Task: estimate the HSE06 result for substitutional Be on the Al site in normal spinel magnesium aluminate.
Answer: d_min(Be–O), q = +1 1.63 angstrom, magnitude of the Be displacement from its lattice site for defect charge +1 0.51 angstrom, d_min(Be–O), q = 0 1.63 angstrom, magnitude of the Be displacement from its lattice site for defect charge 0 0.33 angstrom, d_min(Be–O), q = -1 1.89 angstrom and magnitude of the Be displacement from its lattice site for defect charge -1 0.03 angstrom

Q: What does r2SCAN give for Be on Sn's site in rutile SnO2 [P42/mnm] (remark: this charge state isn't settled)?
A: The d_min(Be–O), q = +2 is 1.57 angstrom, the magnitude of the Be displacement from its lattice site for defect charge +2 is 0.80 angstrom, the d_min(Be–O), q = +1 is 1.62 angstrom, the magnitude of the Be displacement from its lattice site for defect charge +1 is 0.73 angstrom, the d_min(Be–O), q = -1 is 1.62 angstrom and the magnitude of the Be displacement from its lattice site for defect charge -1 is 0.79 angstrom.